DFT results

lead tantalum sulfide PbTa₃S₆ (P6₃/mcm, no. 193), r2SCAN structure by HSE => mean Fermi velocity vF 4.84 ×10⁵ m/s
ThSi2-type BaGe₂, r2SCAN structure by HSE => mean Fermi velocity vF 5.55 ×10⁵ m/s
MnP-type MoAs (Pnma, no. 62), r2SCAN structure, axes b < a < c by r2SCAN + spin-orbit coupling => mean Fermi velocity vF 3.57 ×10⁵ m/s
Au-Tl compound AuTl₂ (I4/mcm, no. 140), r2SCAN structure by LAK => mean Fermi velocity vF 9.35 ×10⁵ m/s
SrPd2Bi2 (P21/m), r2SCAN structure, axes b < a < c by r2SCAN + spin-orbit coupling (remark: without dispersion, so weakly bound layers or chains may lie too far apart) => mean Fermi velocity vF 5.06 ×10⁵ m/s
Hf2Co (Fd-3m), r2SCAN structure by LAK => mean Fermi velocity vF 1.95 ×10⁵ m/s
HfSiTe (P4/nmm, no. 129), r2SCAN structure by LAK (remark: without dispersion, so weakly bound layers or chains may lie too far apart) => mean Fermi velocity vF 8.18 ×10⁵ m/s
palladium bismuth sulfide Pd₃Bi₂S₂ (I2₁3, no. 199), r2SCAN structure by LAK => mean Fermi velocity vF 6.72 ×10⁵ m/s
Li2Si (R-3m), r2SCAN structure by GGA-PBEsol => mean Fermi velocity vF 7.75 ×10⁵ m/s
VIr3 (Pm-3m), r2SCAN structure by HSE => mean Fermi velocity vF 8.12 ×10⁵ m/s
La-Rh compound La₇Rh₃ (P6₃mc, no. 186), r2SCAN structure by GGA-PBEsol => mean Fermi velocity vF 1.99 ×10⁵ m/s
α-Pt₂Si, r2SCAN structure by LAK => mean Fermi velocity vF 12.3 ×10⁵ m/s
beta-LiPb (Pm3̄m, no. 221), r2SCAN structure by LAK (remark: the lattice has imaginary phonons at 295 K in one or more functionals) => mean Fermi velocity vF 15.9 ×10⁵ m/s
lutetium osmium boride LuOsB₂ (Pnma, no. 62), r2SCAN structure, axes b < a < c by r²SCAN => mean Fermi velocity vF 2.49 ×10⁵ m/s
monoclinic CoSb2 (P21/c), r2SCAN structure, axes b < a < c by HSE => mean Fermi velocity vF 4.56 ×10⁵ m/s
BaPtIn2 (Cmcm), r2SCAN structure, axes a < c < b by GGA-PBEsol => mean Fermi velocity vF 5.99 ×10⁵ m/s
La2Pd2Pb (P4/mbm), r2SCAN structure by r2SCAN + spin-orbit coupling => mean Fermi velocity vF 4.75 ×10⁵ m/s
Zr-Al compound Zr₃Al (Pm3̄m, no. 221), r2SCAN structure by LAK => mean Fermi velocity vF 4.05 ×10⁵ m/s
Ba-Ga compound BaGa₄ (I4/mmm, no. 139), r2SCAN structure by r2SCAN + spin-orbit coupling => mean Fermi velocity vF 8.98 ×10⁵ m/s
Lu-Ag compound LuAg₂ (I4/mmm, no. 139), r2SCAN structure by HSE => mean Fermi velocity vF 9.35 ×10⁵ m/s
Au-Cd compound AuCd₃ (P6₃cm, no. 185), r2SCAN structure by HSE => mean Fermi velocity vF 13.7 ×10⁵ m/s
ruthenium aluminum boride Ru₃Al₂B₂ (Cmmm, no. 65), r2SCAN structure, axes c < a < b by r2SCAN + spin-orbit coupling => mean Fermi velocity vF 4.70 ×10⁵ m/s
rock-salt ZrN (Fm-3m), r2SCAN structure by LAK => mean Fermi velocity vF 10.8 ×10⁵ m/s
platinum silicide Pt₃Si (Pnma, no. 62), r2SCAN structure, axes c < a < b by r²SCAN => mean Fermi velocity vF 4.84 ×10⁵ m/s
Ni-Sn compound Ni₃Sn (Pmmn, no. 59), r2SCAN structure, axes a < c < b by HSE => mean Fermi velocity vF 6.44 ×10⁵ m/s
rhombohedral Ni₃C, r2SCAN structure by r²SCAN => mean Fermi velocity vF 3.01 ×10⁵ m/s
Nb3Au2 (I4/mmm), r2SCAN structure by GGA-PBEsol => mean Fermi velocity vF 4.44 ×10⁵ m/s
tantalum ruthenium phosphide TaRuP (Pnma, no. 62), r2SCAN structure, axes b < a < c by LAK => mean Fermi velocity vF 3.57 ×10⁵ m/s
MgAgAs-type YAuPb, r2SCAN structure by GGA-PBEsol (remark: its Fermi surface is small, so slight doping could change this greatly; it has a gap, or nearly one, in some functional, so may be no metal) => mean Fermi velocity vF 2.49 ×10⁵ m/s
MgRuSn4 (I4/mcm), r2SCAN structure by r2SCAN + spin-orbit coupling => mean Fermi velocity vF 5.66 ×10⁵ m/s
Mo₃S₃Br (R3̄, no. 148), r2SCAN structure by r²SCAN => mean Fermi velocity vF 1.69 ×10⁵ m/s
hafnium vanadium phosphide HfVP (Pnma, no. 62), r2SCAN structure, axes b < a < c by GGA-PBEsol => mean Fermi velocity vF 3.23 ×10⁵ m/s